DFT results

| Crystal | Space group | System | Theory | Result |
|---|---|---|---|---|
| magnesium vanadium selenide MgV2Se3 | P6_3/mcm, no. 193 | gap: HSE06, wavelength: 589, thickness: 500 | r2SCAN+rVV10 with independent particles and HSE06's gap | variation of the optical absorption onset with polarisation 0.05 eV; optical absorption coefficient α at 589 nm 0.00 per μm; theoretical maximum solar cell efficiency for a film 500 nm thick 3.6 %; high-frequency dielectric constant ε_∞ in the independent-particle approximation 6.87; Abbe number 12.8 |
| ScAg2Sn intermetallic | Cmcm, no. 63 | - | r2SCAN | density 7.68 g/cm3; ΔE vs. competing phases 34 meV per atom; cohesive energy of the solid 3.60 eV/atom; DOS at the Fermi level 0.29 per eV per atom |